First-principles data

Within r2SCAN, of the electrons alone, CsSrI3 (Cmcm) is found to have a refractive index anisotropy (Δn) of 0.014 and a refraction index of 1.798.
Within r2SCAN, of the electrons alone, at long wavelengths, K₆HgTe₄ (potassium mercury telluride) (#186) is found to have a refractive index anisotropy (Δn) of 0.056 and a refraction index of 2.058.
Within r2SCAN, of the electrons alone, at long wavelengths, RbBF4 (I41/amd) is found to have a refractive index anisotropy (Δn) of 0.021 and a refraction index of 1.330. As measured, RbBF4 (Pnma) has a refractive index of 1.333 (at 589 nm).
Within r2SCAN, of the electrons alone, at long wavelengths, Ti₂O₃(C₂O₄) (#12) is found to have a refractive index anisotropy (Δn) of 0.262 and a refraction index of 2.078.